Compound & Space group & Case & experiment & Theory & Remark & ω$_{max}$(Γ) [cm^-1] \\
\hline
PdPtBr6 & R-3 & - & - & PET-OMat-S (machine-learned potential) & without LO-TO splitting & 190 \\
BaCaLa$_{2}$O$_{5}$ & #71 & - & - & r2SCAN+D3(BJ)-ATM & without LO-TO splitting & 695 \\
KAg2PO3S & Cm & - & - & DFT-PBEsol & without LO-TO splitting & 1084 \\
TiHfCAs & P63mc & - & - & PET-MAD-S 1.6 (machine-learned potential) & without LO-TO splitting & 554 \\
TiNbVW & #216 & - & - & DFT-r2SCAN & without LO-TO splitting & 237 \\
MnP-type VS & - & - & - & PET-OMAD-S (machine-learned potential) & without LO-TO splitting & 402 \\
TiW6Ga & Amm2 & - & - & PET-OMat-S (machine-learned potential) & without LO-TO splitting & 273 \\
Ca$_{6}$ZrSe$_{8}$ & #225 & (111) plane strained biaxially by +2.4%, remaining dimensions unchanged & - & DFT-r2SCAN & without LO-TO splitting & 251 \\
YIrH6 & R-3m & - & - & DFT-PBEsol & without LO-TO splitting & 2137 \\
Pt3Pd & Pm-3m & - & - & optB86b-vdW & without LO-TO splitting & 205 \\
wurtzite BeO & - & uniaxial [0001] strain of -1.5% & unstrained BeO (bromellite, P63mc): highest zone-centre phonon = 1097 cm⁻¹ (Raman) & DFT-PBEsol & without LO-TO splitting & 877 \\
L10 CoPt & #123 & uniaxial [110] strain of +1.2% & - & DFT-r2SCAN & without LO-TO splitting & 208 \\
Ga$_{4}$AlP$_{5}$ & #119 & - & - & DFT-PBEsol & without LO-TO splitting & 455 \\
GdNbO$_{4}$ & #13 & - & - & CHGNet 0.3.0 (machine-learned potential) & without LO-TO splitting & 704 \\
Li$_{2}$MgZnSb$_{2}$ & #115 & - & - & DFT-HSE06 & without LO-TO splitting & 350 \\
AlVO$_{4}$ & #216 & - & - & DFT-PBEsol & without LO-TO splitting & 1037 \\
CdZn$_{3}$Se$_{3}$Te & #8 & uniaxial [001] strain of +1.5% & - & MACE-MPA-0 (machine-learned potential) & without LO-TO splitting & 183 \\
SiBr$_{4}$ & #121 & under 1 GPa & - & vdW-DF2 & without LO-TO splitting & 423 \\
Cd$_{3}$Se$_{2}$Te & #156 & -1.5% (0001) biaxial strain & - & DFT-r2SCAN & without LO-TO splitting & 199 \\
SnSi5C6 & P31m & - & - & DFT-PBEsol & without LO-TO splitting & 861 \\
CaFe$_{3}$ZnAl & #10 & - & - & DFT-r2SCAN & without LO-TO splitting & 337 \\
KAgF$_{2}$ & #194 & +3% (11$\bar{2}$0) biaxial strain & - & r2SCAN+D3(BJ) & without LO-TO splitting & 351 \\
PbNb$_{2}$O$_{6}$ & #12 & (001) plane strained biaxially by +3%, remaining dimensions unchanged & - & DFT-HSE06 & without LO-TO splitting & 851 \\
RuO2 & P42/mnm & - & highest zone-centre phonon = 716 cm⁻¹ (rutile, single crystal, B2g, highest of Raman-active modes only, Raman scattering) & PET-OMat-S (machine-learned potential) & without LO-TO splitting & 670 \\
OsPdAs & F-43m & - & - & DFT-HSE06 & without LO-TO splitting & 246 \\
FePdCu$_{2}$ & #99 & uniaxial [100] strain of +1% & - & MACE-MPA-0 (machine-learned potential) & without LO-TO splitting & 227 \\
ZrNi5 & Cmmm & -0.8% uniaxial strain along [010] & - & PET-OMAD-S (machine-learned potential) & without LO-TO splitting & 266 \\
LuAlO$_{3}$ & #161 & - & - & DFT-r2SCAN & without LO-TO splitting & 764 \\
InGaAlP$_{3}$ & #9 & - & - & MACE-MPA-0 (machine-learned potential) & without LO-TO splitting & 408 \\
VTiSiC$_{3}$ & #156 & +1.2% shear deformation between [11$\bar{2}$0] and [1$\bar{1}$00] & - & DFT-r2SCAN & without LO-TO splitting & 791 \\
Mg4ZnSe5 & R3m & +3% uniaxial strain along [1-100], other dimensions held & - & DFT-PBEsol & without LO-TO splitting & 317 \\
arsenopyrite-type RuSbTe & #14 & - & - & DFT-PBEsol & without LO-TO splitting & 261 \\